tantalum phosphide(20-21) in P63/mmc
functional: r2SCAN
surface formation energy: 2.08 J m-2

RaRhAl4 in Cmcm, (001) surface
functional: r2SCAN
surface formation energy: 0.25 J m-2